Computed values

formula & space group & system & functional & result \\
\hline
Hf3S3Se2Te & R3, no. 146 & - & optB88-vdW & enthalpy of formation -1.56 eV atom⁻¹ \\
Ag2SiS3 & Cc, no. 9 & at 8 GPa & r²SCANh & computed minimum vertical band gap 3.030 eV \\